First-principles data

FePd4 in I4/m (spins up-up-down) was studied in AM05, where its net magnetization equals 0.28 μB/atom.